monoclinic CaLaAlGaSi₂ in C2/m; DFT-PBEsol; polycrystalline longitudinal sound velocity 5.653 km/s; transverse sound velocity v_t of the polycrystalline aggregate 3.458 km/s; θ_D^el 408.0 K
cubic Pt₇Pd in Fm3̄m; DFT-PBEsol; polycrystalline longitudinal sound velocity 4.276 km/s; transverse sound velocity v_t of the polycrystalline aggregate 1.862 km/s; θ_D^el 254.1 K
tetragonal V₃MoCu₄Al₄ in I4mm; DFT-PBEsol; polycrystalline longitudinal sound velocity 6.381 km/s; transverse sound velocity v_t of the polycrystalline aggregate 3.488 km/s; θ_D^el 488.8 K
tetragonal ScPt₂Ni in P4/mmm; optPBE-vdW; polycrystalline longitudinal sound velocity 4.614 km/s; transverse sound velocity v_t of the polycrystalline aggregate 2.474 km/s; θ_D^el 331.7 K
monoclinic GaAlB₂As₄ in Pm; DFT-PBEsol; polycrystalline longitudinal sound velocity 5.993 km/s; transverse sound velocity v_t of the polycrystalline aggregate 3.579 km/s; θ_D^el 449.9 K
Mg2Cd4Se3STe2 in P1; DFT-PBEsol; polycrystalline longitudinal sound velocity 3.698 km/s; transverse sound velocity v_t of the polycrystalline aggregate 1.729 km/s; θ_D^el 188.9 K
rhombohedral KNaO₆At₂ in R3; DFT-PBEsol; polycrystalline longitudinal sound velocity 3.733 km/s; transverse sound velocity v_t of the polycrystalline aggregate 2.103 km/s; θ_D^el 278.7 K
triclinic AgZnHgI₅ in P1; DFT-PBEsol; polycrystalline longitudinal sound velocity 1.488 km/s; transverse sound velocity v_t of the polycrystalline aggregate 0.912 km/s; θ_D^el 87.89 K
tetragonal FePt₂Zn in P4/mmm; DFT-PBEsol; polycrystalline longitudinal sound velocity 4.666 km/s; transverse sound velocity v_t of the polycrystalline aggregate 2.416 km/s; θ_D^el 336.4 K
hexagonal Ti₃FeIrGa₃ in P6̄; DFT-HSE06; polycrystalline longitudinal sound velocity 5.689 km/s; transverse sound velocity v_t of the polycrystalline aggregate 3.135 km/s; θ_D^el 422.8 K
Zr3Ti2NbN6 in C2/m; DFT-PBEsol; polycrystalline longitudinal sound velocity 8.545 km/s; transverse sound velocity v_t of the polycrystalline aggregate 4.925 km/s; θ_D^el 735.9 K
orthorhombic ScAlSn in Cmcm; DFT-PBEsol; polycrystalline longitudinal sound velocity 4.786 km/s; transverse sound velocity v_t of the polycrystalline aggregate 2.434 km/s; θ_D^el 295.7 K
tetragonal ZrTiAu₈ in P4/m; DFT-PBEsol; polycrystalline longitudinal sound velocity 3.771 km/s; transverse sound velocity v_t of the polycrystalline aggregate 1.678 km/s; θ_D^el 219.0 K
LiNbOsSi in F-43m; DFT-PBEsol; polycrystalline longitudinal sound velocity 5.915 km/s; transverse sound velocity v_t of the polycrystalline aggregate 3.198 km/s; θ_D^el 445.1 K
orthorhombic Ba₂Zn₃ in Immm; DFT-PBEsol; polycrystalline longitudinal sound velocity 2.813 km/s; transverse sound velocity v_t of the polycrystalline aggregate 1.504 km/s; θ_D^el 164.9 K
rock-salt YSb in Fm-3m; PET-OMAD-S (machine-learned potential); polycrystalline longitudinal sound velocity 4.311 km/s; transverse sound velocity v_t of the polycrystalline aggregate 2.408 km/s; θ_D^el 261.1 K
rhombohedral Rb₂I₂BrCl₃ in R3m; DFT-PBEsol; polycrystalline longitudinal sound velocity 2.111 km/s; transverse sound velocity v_t of the polycrystalline aggregate 1.070 km/s; θ_D^el 110.7 K
tetragonal TaFeRh₂ in P4/mmm; DFT-PBEsol; polycrystalline longitudinal sound velocity 5.575 km/s; transverse sound velocity v_t of the polycrystalline aggregate 3.149 km/s; θ_D^el 436.2 K
orthorhombic AlGaNAs in Pmc2₁; DFT-PBEsol; polycrystalline longitudinal sound velocity 6.294 km/s; transverse sound velocity v_t of the polycrystalline aggregate 3.486 km/s; θ_D^el 459.9 K
Sc2Ru3Ga in Cmmm; DFT-PBEsol; polycrystalline longitudinal sound velocity 5.605 km/s; transverse sound velocity v_t of the polycrystalline aggregate 2.862 km/s; θ_D^el 387.4 K
orthorhombic GeSi₉ in Imm2; DFT-r2SCAN; polycrystalline longitudinal sound velocity 8.367 km/s; transverse sound velocity v_t of the polycrystalline aggregate 5.067 km/s; θ_D^el 610.8 K
orthorhombic Ca₃Cd₂ in Immm; DFT-PBEsol; polycrystalline longitudinal sound velocity 3.494 km/s; transverse sound velocity v_t of the polycrystalline aggregate 1.813 km/s; θ_D^el 193.4 K
cubic LiHfPtIn in F4̄3m; PET-OMAD-S (machine-learned potential); polycrystalline longitudinal sound velocity 4.180 km/s; transverse sound velocity v_t of the polycrystalline aggregate 2.220 km/s; θ_D^el 289.1 K
monoclinic InGa₂BAsP₃ in Cm; DFT-PBEsol; polycrystalline longitudinal sound velocity 5.651 km/s; transverse sound velocity v_t of the polycrystalline aggregate 3.204 km/s; θ_D^el 393.9 K